DFT results

With DFT-PBEsol, we obtain for the (110) surface of Rb4HCl3 in P4/mmm (16.2 Å film) a distance between the film's outermost nuclei of 13.04 Å and a shortest distance between two atoms of 2.925 Å.
With DFT-PBEsol, we obtain for the (111) surface plane of bcc iron (4.8 Å thick) a distance between the film's outermost nuclei of 3.773 Å.
With DFT-r2SCAN, we obtain for the (110) surface plane of rock salt lithium chloride (14.3 Å thick) a distance between the film's outermost nuclei of 12.72 Å.
With DFT-PBE, we obtain for the (11-20) surface plane of ordered Cs0.5Rb0.5H in R-3m, #166 (11.0 Å thick) a distance between the film's outermost nuclei of 8.910 Å and a shortest distance between two atoms of 2.883 Å.